Q: What does r2SCAN meta-GGA give for tetragonal TiZrMo2Si2 [#107]?
A: The density is 6.551 g/cm³, the mean distance to the nearest neighbour is 2.660 Å, the lattice constant a is 3.727 Å, the lattice constant c is 14.13 Å and the mean distance from the Mo site to its 8 nearest neighbours is 2.649 Å.

Task: estimate the r2SCAN meta-GGA result for Ti4NiPd [P4/mmm].
Answer: density 6.495 g/cm³, mean distance to the nearest neighbour 2.673 Å, lattice constant a 3.037 Å, lattice constant c 9.884 Å and mean distance from the Ni site to its 8 nearest neighbours 2.614 Å